First-principles data

Crystal & System & Method & Remark & Result \\
\hline
a-InZnO (In:Zn = 1:3) & O atom (bonded to 2 In and 1 Zn; 3.20 Å from the defect) at an O vacancy (charge +2; the missing O was bonded to 4 Zn; nearest metals Zn at 1.8 Å, Zn at 1.9 Å, Zn at 2.0 Å, Zn at 2.1 Å and Zn at 3.0 Å) & r²SCAN & such values missed their lab check; a learned potential made the glass & quadrupole coupling C_Q of ¹⁷O 5.14 MHz; field-gradient asymmetry η 0.58 \\
gaseous nPrNH2 & name: propylamine & binary-encounter-Bethe (BEB) theory on G0W0 levels//ωB97X-D3(BJ) & not checked against measurements & electron energy at the peak of the ionization cross section 74 eV \\